Within r²SCAN, AlNiLa₂ [R3m] is found to have a Ni–Al nearest-neighbor distance of 2.58 angstrom, a La–Ni nearest-neighbor distance of 3.02 angstrom and a La–Al nearest-neighbor distance of 3.06 angstrom.

Sr8AsP3I4 [R-3m] was studied in r2SCAN+rVV10, where its Sr–P nearest-neighbor distance equals 3.02 angstrom, its Sr–As nearest-neighbor distance equals 3.05 angstrom and its Sr–I nearest-neighbor distance equals 3.50 angstrom.

Within r²SCAN, Pt₃Ni₂Co [Cmmm] is found to have a Co–Pt nearest-neighbor distance of 2.61 angstrom and a Ni–Pt nearest-neighbor distance of 2.62 angstrom.

V13Al3 [Amm2] was studied in r²SCAN, where its distance between nearest vanadium atoms equals 2.53 angstrom and its V–Al nearest-neighbor distance equals 2.61 angstrom.